crystal  symmetry  case  method  remark  result
Zn4In2AsPTe4  Pmm2  light: sun, lifetime: 1, gap: HSE06, bands: semilocal  a photovoltaic cell's simulation (drift-diffusion, with HSE06's gap and AMSET on r2SCAN's bands)  -  η<sub>cell</sub> under solar irradiation 19.1 %; open-circuit photovoltage under sunlight 0.84 V; short-circuit current per unit incident power under solar illumination 286 mA/W; fill factor under solar illumination 79 %
Mo<sub>2</sub>MnO<sub>4</sub>  Fd-3m, cubic  -  a test of r2SCAN+U's magnetic order (no splitting calculated)  not an altermagnet  average altermagnetic spin splitting (HSE06) 0.000 eV
pyrochlore Ru<sub>2</sub>Hg<sub>2</sub>O<sub>7</sub>  -  -  r2SCAN+rVV10  -  net spin moment 0.00 Bohr magnetons per atom
YCa<sub>2</sub>P  Pnma, orthorhombic  without spin polarization  r2SCAN  -  enthalpy of formation -0.72 eV atom⁻¹
Cr<sub>5</sub>La<sub>5</sub>O<sub>14</sub>  Pmc2<sub>1</sub>, orthorhombic  -  r2SCAN+U  -  computed E<sub>gap</sub> 1.70 eV
HgMgSeS  R3m, rhombohedral  -  AFQMC on cohesion (with the RPA's size correction)  -  AFQMC atomization energy per atom 2.86 eV atom⁻¹; proportion of the cohesion energy arising from correlation effects 40 %
Ti<sub>2</sub>BiO<sub>5</sub>  P-1, triclinic  -  r2SCAN+U+rVV10  -  average volume per atom 13.0 Å3/atom
TiCa<sub>4</sub>As<sub>4</sub>  P-43n, cubic  -  r2SCAN  -  net spin moment 0.00 Bohr magnetons per atom